{"formula": "Sr2IrRuFe2Ge4", "sg": "C222", "xc": "PBEsol", "bulk modulus [GPa]": 93}
{"formula": "barium lead oxide (Ba4PbO5)", "sg": "I4, #79", "xc": "RS-DDH", "computed smallest direct gap [eV]": 4.314}